r2SCAN with HSE06 band edges predicts that the point defect C(N) in B2 Ba4 N4 O1 [Cmce] has a structural relaxation energy after a defect of charge 0 captures an electron of 0.59 eV. r2SCAN with HSE06 band edges gives the point defect Li(i) in C3 N6 Sc2 [R-3c] (remark: further charges may be stable) a Franck–Condon shift for hole capture at charge 0 of 0.39 eV, a mean phonon energy of the q → q + 1 hole-capture transition with q = 0 of 93 meV, a lower bound on the Huang–Rhys factor S for hole capture in charge state 0 of 4.2, a classical energy barrier for hole capture by multiphonon emission at charge 0 of 8.56 eV, a PL peak position for radiative hole capture by the 0 charge state of 3.67 eV and an emission linewidth at 300 K for hole capture by the 0 charge state of 0.46 eV.